{"formula": "the gas-phase insertion B(CH3)3 + SiF2 → CH3B(CH3)SiF2CH3", "xc": "r2SCAN-D4 on a saddle from the learned potential OrbMol-v2", "remark": "not checked against measurements; DFT didn't confirm this saddle", "transition-state electronic energy relative to the separated reactants (singlet path) [kJ/mol]": -27.5}